Computed values

## PtPdSe2S2 in No. 12
TPSS results
remark: doubtful: it includes the strain energy of another functional's geometry
mixing enthalpy with respect to C2/m PtPdS4 and C2/m PtPdSe4: -3.500 meV per atom